Crystal	Space group	Case	Theory	Remark	Formation energy [eV]
Sc₄GeAsTe₂	P2/m, monoclinic	neutral Ge on the Sc site (next to 1 As, 2 Ge and 3 Te), 32-site supercell, all Δμ = 0 relative to the elemental phases	HSE06 hybrid DFT	doubtful: it includes the strain energy of another functional's geometry	2.78
Ag8P	I4/mmm	neutral P interstitial, 27-atom cell, Ag-rich	DFT (PBEsol)	doubtful: the cell, or its vacuum, may be too small for this result	0.13
zinc oxide	Pbca, orthorhombic	neutral O vacancy, in the zinc-rich limit, using a cell of 32 atoms	r2SCAN meta-GGA	-	0.89
In₂Al₅Sb₇	Imm2, orthorhombic	neutral Sb vacancy (site 1 of 4), 28-site supercell, all Δμ = 0 relative to the elemental phases	r2SCAN meta-GGA	doubtful: it includes the strain energy of another functional's geometry	2.96
Hf5ZrN4O6	Cm	neutral Hf vacancy (site 3 of 5), 32-atom cell, from the pure elements	HSE06 hybrid DFT	doubtful: it includes the strain energy of another functional's geometry	14.44
CrTiWN₃	P3m1, trigonal	neutral Cr on the W site, 24-site supercell, all Δμ = 0 relative to the elemental phases	r2SCAN meta-GGA	doubtful: the cells may be in different spin or electronic states, so their differences needn't come from the stated change	-1.04
AgIn2	Fm-3m	neutral N interstitial, 24-atom cell, In-rich	r2SCAN meta-GGA	doubtful	2.47
Hf₂RhNiCu₂Al₂	P4̄m2, tetragonal	neutral Hf on the Ni site, 32-site supercell, all Δμ = 0 relative to the elemental phases	PET-OMat-S (machine-learned potential)	-	3.06
Hf₂TiCu₄Si₄	C2/m, monoclinic	neutral Cu on the Si site (next to 6 Cu, 2 Hf and 1 Ti), 33-site supercell, all Δμ = 0 relative to the elemental phases	r2SCAN meta-GGA	-	0.78
ordered Sn₀.₁₈₇₅Ge₀.₄₃₇₅Si₀.₃₇₅	R3m, rhombohedral	neutral Si vacancy (site 1 of 6), 48-site supercell, all Δμ = 0 relative to the elemental phases	r2SCAN meta-GGA	doubtful	2.94
NbMo₂Se₆	-	neutral Se vacancy (next to 3 Mo) in a sheet, 27-site supercell, all Δμ = 0 relative to the elemental phases	r²SCAN+D3(BJ)	doubtful: it includes the strain energy of another functional's geometry	3.09
Zr5TaZn4	P4/mmm	neutral Ta-on-Zn antisite (next to 6 Zn and 8 Zr), 40-atom cell, from the pure elements	PET-OMat-S (machine-learned potential)	-	0.89
Ti₂RuPt₅	Pbam, orthorhombic	neutral Pt vacancy (site 3 of 3), 32-site supercell, all Δμ = 0 relative to the elemental phases	r2SCAN meta-GGA	-	2.38
Sc3HfAl8	Cm	neutral Hf-on-Al antisite (site 2 of 4), 36-atom cell, from the pure elements	vdW-DF-cx	doubtful: it includes the strain energy of another functional's geometry	1.75
Ba₃FeSn₂O₉	P3̄m1, trigonal	neutral O self-interstitial, 30-site supercell, all Δμ = 0 relative to the elemental phases	DFT (PBEsol)	-	1.37
RbKAlF₅	Pmmm, orthorhombic	neutral Rb self-interstitial, 32-site supercell, all Δμ = 0 relative to the elemental phases	DFT-LDA	doubtful: it includes the strain energy of another functional's geometry	0.47